gas-phase dissociative ionization e⁻ + BH2(SiMe3) → BH2⁺ + SiMe3 + 2 e⁻ by B2GP-PLYP-D3(BJ)//ωB97X-D3(BJ) (remark: not checked against measurements) -> minimum energy thermochemically required for the reaction at 0 K 11.83 eV
C at the coincidence interface of Cu(111) with C-terminated 3C-SiC(-1-1-1), one solute atom per 0.72 nm², matched at 13:9 surface cells, rotated by 13.9°, SiC strained by -1.4% and -1.4% by r2SCAN (remark: this method missed its lab check; an idealized interface, with no sites tried inside the SiC; includes a transfer of charge that parted faces wouldn't have) -> Rice-Wang change in work of separation per solute atom, solute on the SiC fracture surface (negative if embrittling) -0.48 eV, ΔW_sep/A, solute on the SiC fracture surface -0.11 J m⁻²